DFT results

formula; space group; case; theory; result
NbNiSi; Imma; neutral Nb vacancy, 36-atom cell; BEEF-vdW; DOS near E_F (about ±0.4 eV) 0.675 states/eV per atom
AgAu2Cu2Pd2; C2/m; -; DFT-r2SCAN; "cell parameter a 8.872 angstrom; lattice parameter b 4.001 angstrom; c-axis lattice parameter 5.955 angstrom"